According to DD-PBE0, single hydrogen atom at an oxygen vacancy site in amorphous In-Al-Zn oxide, cation ratio In:Al:Zn = 3:1:2 (remark: a learned potential made the glass; not checked against measurements) has a standard deviation over sites of the reaction energy per H for filling the vacancy from H2 gas, charge state 0 empty and +1 filled, Fermi level at the CBM of 0.61 eV and a standard deviation over sites of the reaction energy per H for filling the vacancy from H2 gas, charge state +2 empty and +1 filled, Fermi level at the CBM of 0.52 eV.

According to LAK on r²SCAN geometries, an In atom (bonded to 6 O; to 5 O without the defect; 3.86 Å from the defect) at interstitial H (charge -1; as a hydroxyl; nearest metals Ga at 2.4 Å, Ga at 2.5 Å, In at 3.1 Å, Ga at 3.3 Å and Ga at 3.3 Å) in amorphous In-Ga-Zn oxide (In:Ga:Zn = 1:2:1) (remark: such values missed their lab check, which had only other elements; a learned potential made the glass; metals trap two of the electrons, and in HSE06 such forms are almost never as stable as charge +1; includes a lasting rearrangement of the glass) has a ¹¹⁵In nuclear quadrupole coupling constant (C_Q) of -164 MHz.

According to r2SCAN, a self-supporting film (orientation (0001), thickness 0.9 nm) of Pd2Si (palladium silicide) [P-62m, no. 189] (atomic layers: 5, termination: Pd/Si on both faces, cut 1.75 Å above the next Pd/Si layer, temperature: 300 K, transport direction: [11-20]) (remark: not checked against measurements) has a G_ball/W (ΔEF = +0.2 eV) of 4.77 G₀/nm.

According to B3LYP-D4/C-PCM, the intermediate in the aqueous oxidation of the Si-C bond of Si(OH)2F-CH3 (a cluster model of a low-k organosilicate) by H2O2 (3 further explicit waters, etchant at 1 mol/L, multistep oxidation; at this point: adduct) has an interatomic distance r(Si-C) for the bond to the departing group of 1.870 Å.

At the r²SCAN+rVV10 level, the etch step (*Si)2(*SiF)SiF → the surface without it + SiF2(g) (SiF2 leaving, with its neighbour's F; doped with P; P in place of a subsurface Si, two bonds from the site) on (2×1)-reconstructed Si(100) surface with each dimer atom capped by a single F (simulation cell of 1.18 nm²) (remark: a state is metallic, and so sensitive to the k-mesh; for the first to leave a perfect terrace; for very heavy doping, and the dopant's effect is uncertain by about 0.1 eV) shows a zero-point contribution to the reaction energy, to separated products of -0.14 eV.

At the r2SCAN level, a nearest-neighbor C_O–Ge_Zr pair in monoclinic zirconia (charge +4, at a 3-fold site of O, C1 symmetry, local vibrational mode: the highest of 3, mainly a stretch of O-C) shows a mode kinetic energy fraction on the defect C of 0.65 and a mode kinetic energy fraction on O at 1.26 Å from the defect's C of 0.34.

At the HSE06 level, a regular Si atom (as a self-trapping site) near the interface of SiO2 on the polar faces of 4H-SiC (1.4 Å into amorphous SiO2 from interface 1 (Si face, (0001), of 4H-SiC), site bonded to 4 O) (remark: one site in one model; shallow levels aren't counted) shows an energetically favored charge state across the whole 4H-SiC bandgap of 0.00 e.

According to r²SCAN ΔSCF on HSE06 geometries, an O atom (bonded to 1 H at 0.97 Å, 1 Ga at 1.89 Å and 1 In at 2.22 Å; bonded to the added H; 6.3 Å into the amorphous InGaZnO4 from the interface) at C on O's site with added H (charge +7; 4.5 Å into the amorphous InGaZnO4 from the interface) in a stack of amorphous SiO2/amorphous InGaZnO4 heterostructure (remark: atoms' shifts narrowly missed their lab check; one small model of the interface; includes a wider rearrangement of the stack; an unsure alignment; atoms move off their sites) has an O 1s binding energy shift with respect to the same atom without the defect of 1.91 eV.